Computed values

ωB97M-V//r²SCAN+rVV10 gives the reaction H* + H* → H2(g) (recombinative desorption; both atoms leave one Si atom) with both atoms from the first of two neighbouring top atoms that aren't dimerised (SiH-H and SiH-H) on strained Si(001)-2x1:H (+3.0% in-plane, negative for compression) (periodic surface cell, 2.51 nm²) (remark: not checked against measurements) a reaction energy ΔE_r to the isolated products of 1.97 eV and a ΔE_rxn (adsorbed products, before desorption) of 2.04 eV.
PBE0-D3(BJ)//ωB97X-D3(BJ) gives cleavage of the TaO–F bond in gas-phase TaOF (remark: not checked against measurements) a bond dissociation energy at 0 K of 5.94 eV.
HSE06 ΔSCF predicts that a Ga atom (bonded to 6 O at 1.91 to 2.18 Å; 2.2 Å into the β-Ga2O3 from the interface) in a stack of amorphous Al2O3 on the (-201) surface of β-Ga2O3 (remark: atoms' shifts narrowly missed their lab check; one small model of the interface; the glass has partly ordered) has a Ga 2p BE shift vs. the mean BE inside β-Ga2O3 of -0.03 eV.
rev-vdW-DF2 predicts that the reaction Ru(CH3C(CH2)CHC(CH2)CH2)(EtCp)* → Ru(EtCp)* + CH3C(CH2)CHC(CH2)CH2* on Ru(10-15) has a length of the breaking Ru-C bond in the transition state of 2.54 angstrom, an absolute value of the transition-state imaginary frequency, frozen slab of 126 cm⁻¹, a net adsorbate charge at the transition state from Bader analysis of -0.74 e and a zero-point energy correction to the forward activation energy of -0.01 eV.
DFT (r2SCAN) gives an O atom (bonded to 2 In and 2 Ga; 3.70 Å from the defect) at an O vacancy holding one H (charge +1; as H on metal; the missing O was bonded to 3 In and 1 Zn; nearest metals In at 2.1 Å, In at 2.3 Å, Zn at 2.3 Å, In at 2.4 Å and Zn at 3.2 Å) in amorphous In-Ga-Zn oxide (In:Ga:Zn = 4:2:3) (remark: such values missed their lab check; a learned potential made the glass) a ¹⁷O QCC (C_Q) of 3.30 MHz and an asymmetry η_Q of the quadrupole coupling tensor of 0.27.
DFT (r2SCAN) gives a Zn atom (bonded to 4 O; 3.46 Å from the defect) at an O vacancy holding one H (charge +1; as H on metal; the missing O was bonded to 1 In, 2 Ga and 1 Zn; nearest metals Ga at 1.7 Å, In at 2.5 Å, Ga at 2.6 Å, Zn at 2.7 Å and Ga at 3.4 Å) in amorphous InGaZnO4 of low density (5.53 g/cm³) (remark: such values missed their lab check; a learned potential made the glass) a ⁶⁷Zn quadrupolar coupling constant C_Q of 27.9 MHz and an asymmetry η_Q of the quadrupole coupling tensor of 0.69.
HSE06 on r²SCAN geometries gives an O atom (bonded to 4 In; 3.12 Å from the defect) at an O vacancy (charge 0; the missing O was bonded to 4 In; nearest metals In at 2.0 Å, In at 2.1 Å, In at 2.3 Å, In at 2.4 Å and In at 3.5 Å) in a-In-Zn-O (cation ratio In:Zn = 5:1) (remark: such values missed their lab check; a learned potential made the glass; it may ionize in a larger cell; the sign means little, as η is near 1) a ¹⁷O QCC (C_Q) of 1.18 MHz.
r²SCAN+rVV10 predicts that ZrO2:(Gd,Ta) in the polar Pca2₁ phase, on 3.12% and 3.12% of cation sites respectively (σ = 0, single SQS configuration, Zr30GdTaO64) has a mass per unit volume of 6.251 g/cm3 and an effective polar vibrational mode frequency of 303 cm⁻¹.